crystal; space group; case; theory; remark; result
Nb3TeCl7; -; V_{Cl}⁰ (site 2 of 3) in a sheet, 33-atom supercell; DFT-HSE06; doubtful: differences from other cells or methods may come from unequal k-meshes, smearings or other settings; electron affinity 4.7 eV
ordered Si1.5Sn0.5C; #156; P_{C} (site 2 of 4), substitution level 1/12; optPBE-vdW; -; near-Fermi-level density of states (DOS, window half-width ≈ 0.4 eV) 0.099 states/eV per atom
NbW4MoC6; #187; Mo_{W}⁰ (site 1 of 2), 48-atom simulation cell, with respect to the elemental phases; SG4; doubtful: it includes the strain energy of another functional's geometry; ΔEf 0.0 eV
Li4CuNCl2; #71; (100) slab, 7.2-Å-thick slab; DFT-HSE06; -; electron affinity 2.4 eV
V5Mo3; #123; Hf_{Mo} (site 2 of 2), substitution level 1/12; r2SCAN+D3(BJ); -; near-Fermi-level density of states (DOS, window half-width ≈ 0.4 eV) 1.126 states/eV per atom
CaSnO3; R-3; Cu substituting for Ca, 1 in 8; WC; -; "M_tot per cell 1 μB; maximum spin magnetic moment on a single atom 0.570 μB"
Co11Cu3; #187; Au_{Cu} (site 1 of 2), dopant: Au, 11.1%; PBEsol+DMFT; -; "maximum long-time d-shell magnetic moment in the paramagnetic phase 1.072 μB; largest instantaneous d-shell magnetic moment 1.665 μB"
Nb4SnC2S; P-6m2; (11-20) surface, 6.5 Å film; r2SCAN+SOC; -; workfunction 3.9 eV
Sr3Mg3Ga8; #12; Mg_{Sr}⁰ (site 1 of 2), 28-atom simulation cell, with respect to the elemental phases; DFT-HSE06; doubtful: it includes the strain energy of another functional's geometry; ΔEf 1.9 eV
Ca2InBiN; #123; V_{N}⁰, 30-atom supercell; DFT-r2SCAN; -; near-Fermi-level density of states (DOS, window half-width ≈ 0.4 eV) 0.167 states/eV per atom
Ti5Co6Ni; Immm; (001) surface, 5.9 Å film; DFT-PBEsol; -; E_surf 2.5 J/m²
Y2NiGe; -; (010) film, about 8 Å thick (on the ordered crystal's own axes); DFT-r2SCAN; -; workfunction 3.2 eV